Simulation summary

Within DFT (PBEsol), Cs$_{2}$SeF$_{2}$Cl$_{4}$ (space group I4/mmm) is found to have a hole effective mass (harmonic mean over directions) of 1.823 m0.